Computed values

Calculations on a single S adatom on the Ag(100) surface with transition-state theory on r2SCAN+rVV10 (remark: this method missed its lab check on barriers) yield a rate per path of hopping in the easiest direction (25 °C) of 0.033 s⁻¹, a rate per path of hopping in the easiest direction (100 °C) of 22 s⁻¹, a rate per path of hopping in the easiest direction (250 °C) of 37000 s⁻¹ and a rate per path of hopping in the easiest direction (400 °C) of 2.2e+06 s⁻¹. With transition-state theory on RPBE with r2SCAN+rVV10's prefactor, we obtain for a single Ag adatom on the Re(0001) surface (remark: the same calculation in r2SCAN+rVV10 missed its lab check on barriers; only a scale, as the barrier is under 3 kT) a rate per path of hopping in the easiest direction (100 °C) of 8.2e+10 s⁻¹, a rate per path of hopping in the easiest direction (250 °C) of 1.8e+11 s⁻¹ and a rate per path of hopping in the easiest direction (400 °C) of 2.9e+11 s⁻¹.